HfTaN (P-3m1) | DFT-r2SCAN | modulus of rigidity (G): 115 GPa | modulus of elasticity in tension: 298 GPa
(XeF2)(N2O4) (No. 2), (101)-oriented surface | r2SCAN+rVV10 | surface energy σ: 0.13 J/m²
Y2ScN3 (No. 164) | DFT-r2SCAN | crystallographic density Dx: 5.40 g/cm3 | energy above the lowest-energy combination of other phases: 52 meV atom⁻¹ | crystal binding energy relative to isolated atoms: 6.42 eV atom⁻¹
Sc4Se3S (R-3m) | DFT-r2SCAN | ΔHf: -1.89 eV atom⁻¹